Computed values

Formula, Space group, Case, Method, Remark, Result
tetragonal AgAl2Co, No. 123, "(1 1 0) facet, d_slab = 6.1 Å", LDA, doubtful: it includes the strain energy of another functional's geometry, surface formation energy 1.89 J m-2
Cd2V2O7, C2/m, "(110) surface, 16.6 Å film", GGA-PBE, -, surface formation energy 0.35 J m-2
cubic SeTe3Zn4, No. 215, -, Stillinger-Weber (force field), -, volume per atom 26.9 Å3/atom
rhombohedral Cl12Cs4GeTi, No. 166, "V(Cl)⁰ (next to 1 Ti), periodic cell with 36 atoms", HSE, -, computed largest energy gap near the Fermi level 2.010 eV; computed ε(lowest unoccupied) − ε(highest occupied) 0.144 eV; total magnetic moment per cell 1 μB; largest atomic spin magnetic moment 0.897 μB
monoclinic MgTe5Zn4, No. 8, "V(Te)⁰ (site 3 of 5), 30-atom host supercell, chemical potentials taken from the elemental phases", GGA-PBEsol, -, defect formation energy 2.83 eV
TaNbSi2C4, P3m1, "Bi substituting for Si (site 1 of 2), 1 in 8", r²SCAN+SOC, -, mean density of states in a window of roughly ±0.4 eV centred on EF 0.334 states/eV per atom
monoclinic Co2IrPdSi8, No. 10, -, LDA, -, mean bond length at the Co site for 8-fold coordination 2.302 Å; mean bond length at the Ir site for 8-fold coordination 2.434 Å
Mo2Se2TeS, -, "Sn substituting for Mo (next to 2 Mo, 2 S, 3 Se and 1 Te) in a sheet, 1 in 12", optB88-vdW, -, computed ε(lowest unoccupied) − ε(highest occupied) 0.000 eV